Simulation summary

Crystal; Symmetry; Case; Method; Result
cubic MnNiRhSn; F-43m, #216; -; r2SCAN; mean atomic volume 15 Å3/atom
C18H5BO2NSClF10; P-1; (01-1) surface; r2SCAN+rVV10; E_surf 0.1 J m-2